DFT results

When a single Cl adatom on a MoSe2 monolayer is calculated with r2SCAN+rVV10, the adatom–Se bond length (shortest) at the lowest-barrier diffusion transition state is 3.02 Å, the perpendicular height at the transition state for the most favourable hop, referenced to the clean surface's highest atom is 2.42 Å, the q_Bader(TS), lowest-barrier hop is -0.45 e and the adatom spin moment magnitude (Hirshfeld) at the lowest-barrier hopping saddle point is 0.37 μB.